Simulation summary

[r2SCAN] PdTa₅(110) slab in #123, t_film = 7.0 Å: work function Φ = 4.61 eV
[r2SCAN+SOC] YLaS₂(11-20) slab in #166, t_film = 5.9 Å: work function Φ = 2.30 eV
[PBEsol] RuIrCu in P4/nmm, (100) surface, 10.7 Å film: work function Φ = 4.69 eV
[HSE06] La₂AsSe(001) slab in #141, t_film = 9.1 Å (remark: doubtful): work function Φ = 2.70 eV